Simulation summary

[r2SCAN+SOC] (110) orthorhombic LaZnAl surface [Pnma], d_slab = 7.9 Å (remark: doubtful: it includes the strain energy of another functional's geometry): specific surface energy = 1.32 J m-2